Computed values

Q: What does HSE12 give for PbMgZn2Te4 (P3m1)?
A: The strong-absorption onset (α = 10 μm⁻¹) is 2.380 eV, the 589 nm reflectivity is 26.59 %, the 589 nm refractive index is 3.129, the k at 589 nm is 0.007, the 193 nm refractive index is 1.754 and the k at 193 nm is 2.103.

Task: estimate the PET-OMat-S (machine-learned potential) result for GaB4As3P2 (R3m, No. 160).
Answer: min. optical phonon freq. at Γ (imag. as negative) 58.87 cm^-1

Task: estimate the DFT (LDA) result for KNaZnCdBiSb (P3m1, No. 156).
Answer: atomic volume 27.3 Å^3/atom

Q: What does hybrid DFT (HSE06) give for cubic perovskite KMnCl3?
A: The theoretical bandgap is 5.41 eV.

Q: What does TASK give for C4H12Br6O4Ta2 (P-1, No. 2) (remark: doubtful)?
A: The harmonic average of the effective mass of holes over crystal directions is 6.201 m0.

Task: estimate the hybrid DFT (HSE06) result for Ni2AuCuSn4 (P-31m, No. 162) (remark: doubtful: it includes the strain energy of another functional's geometry).
Answer: E − E(P-3m1 ordering) 9.186 meV atom⁻¹

Task: estimate the r2SCAN+D3(BJ)-ATM result for C7H5As (Pc, No. 7) (remark: without LO-TO splitting).
Answer: highest-frequency Γ mode without LO–TO splitting 3424 cm^-1

Task: estimate the GFN1-xTB (tight binding) result for ZrS3 (Cmcm, No. 63) (+1% [001] uniaxial strain) (remark: doubtful: it relaxed to a cell whose proportions differ from the given one's by over 8%).
Answer: atomic volume 19.2 Å^3/atom

Task: estimate the DFT-PBEsol result for NaSrHfBiO6 (F-43m, No. 216).
Answer: theoretical bandgap 1.68 eV

Q: What does DFT-PBEsol give for C4H14Br2CoN2O6 (P21/c)?
A: The θD from elastic constants is 272.8 K.

Task: estimate the DFT-PBEsol result for Ag2Cu3CoSn2 (Pm, No. 6) (under 4 GPa pressure).
Answer: electronic DOS in a window of about ±0.2 eV centered on the Fermi energy 0.499 states/eV per atom

Q: What does PBEsol+DMFT give for RbFeGaF6 (P312, No. 149)?
A: The highest long-lived on-site d-electron moment in the paramagnetic (PM) phase is 3.925 μB and the maximum equal-time d-shell moment is 3.935 μB.

Task: estimate the SevenNet-0 (machine-learned potential) result for MgZr3Ir2NiIn2 (Amm2, No. 38).
Answer: bulk modulus K 117 GPa

Task: estimate the hybrid DFT (HSE06) result for ordered LaGe0.25Si0.75 (Pmm2, No. 25) (biaxial ε∥ = -1.5%, (001) plane).
Answer: atomic volume 25.4 Å^3/atom

Task: estimate the PBEsol+D3(BJ) result for In6P2AsSb3 (P3m1, No. 156).
Answer: atomic volume 29.9 Å^3/atom

Q: What does DFT-PBEsol give for AuCuIn (P-6m2, No. 187)?
A: The electronic DOS in a window of about ±0.4 eV centered on the Fermi energy is 0.247 states/eV per atom.

Task: estimate the r2SCAN+rVV10 result for Ba2PdSe (R-3m, No. 166).
Answer: CBM effective mass 0.31 m0

Task: estimate the r2SCANh result for Ge2Zn2SeTe3 (P3m1).
Answer: theoretical bandgap 0.67 eV

Task: estimate the OFR2 result for BaMg5Au2 (Immm, No. 71) (remark: doubtful: it includes the strain energy of another functional's geometry).
Answer: formation energy per atom -0.43 eV/atom

Q: What does hybrid DFT (HSE06) give for MgCuCl3 (R-3, No. 148)?
A: The theoretical bandgap is 4.48 eV.

Task: estimate the DFT (r2SCAN) result for ThTeF2 (Pmmn) (remark: doubtful).
Answer: CBM effective mass 3.42 m0

Task: estimate the MGGAC result for fcc Xe (Fm-3m, No. 225).
Answer: CBM effective mass 0.43 m0

Q: What does rev-vdW-DF2 give for GaSBr (Amm2)?
A: The CBM effective mass is 0.27 m0.

Q: What does DFT (r2SCAN) give for Zr3N4 (Fd-3m, No. 227)?
A: The theoretical density is 5.732 g/cm^3, the average nearest-neighbor distance ⟨dNN⟩ is 2.136 angstrom, the lattice constant a is 9.142 angstrom and the min. NN distance for Zr is 2.105 angstrom.
As measured, Zr3N4 (phase not stated) has a density of 5.9 g/cm³.